Calculated properties

Calculations on BaTm6Ge7O24 [P21/m, monoclinic] with r2SCAN yield a formation energy per atom of -2.85 eV/atom. With r2SCAN+rVV10, we obtain for C22H19NOSe [P1, triclinic] a formation energy per atom of -0.02 eV/atom.